Na2CuF4 (P2_1/c, #14) | r²SCAN+U | depth of the other spin channel's band edge below the valence band maximum: 0.43 eV | absolute difference between majority- and minority-spin CBM energies: 2.17 eV
Cu3(TeO3)2Br2 (C2/m, #12) | r²SCAN+U+rVV10 | Cu 3d PDOS per atom integrated over occupied states: 9.2 | centre of gravity of the occupied Cu 3d states with respect to the top of the valence band: -3.33 eV | Te 5s PDOS per atom integrated over occupied states: 1.4 | centre of gravity of the occupied Te 5s states with respect to the top of the valence band: -8.69 eV | Te 5p PDOS per atom integrated over occupied states: 2.0 | centre of gravity of the occupied Te 5p states with respect to the top of the valence band: -4.31 eV
Mg6NiRh5 (Immm, #71) | r2SCAN meta-GGA | electric field gradient (EFG) Vzz at nickel nuclei: 0.67 ×10²¹ V/m² | η of the EFG at Ni: 0.48 | Ni quadrupolar coupling constant CQ (absolute value): 2.63 MHz | highest pure quadrupole resonance frequency of nickel: 1.37 MHz
NaBi2USe6 (R3, #146) | r²SCAN+rVV10 shifted to the HSE06 gap | zero-frequency electronic refractive index: 3.17 | ε_inf: 10.0 | n at 589 nm: 4.07 | birefringence Δn at long wavelengths: 0.030 | birefringence at a wavelength of 589 nm: 0.101 | optical absorption edge at 1 μm⁻¹ (direct transitions only): 1.81 eV
RaScAtO6 (P312, #149) | r²SCAN shifted to the HSE06 gap | n(E ⊥ c) at 589 nm: 2.05 | refractive index for 589 nm light polarised parallel to the c-axis: 1.93
Cs2LiNd(BO3)2 (Pbcm, #57) | HSE06 hybrid DFT (remark: 4f levels left out) | computed E_gap: 6.34 eV
Y4CS (P2/m, #10) | r2SCAN meta-GGA | elastic stiffness constant C46: -12.9 GPa
Sr2RhPtZn6 (Fm-3m, #225) | r2SCAN meta-GGA | highest pure quadrupole resonance frequency of zinc: 12.2 MHz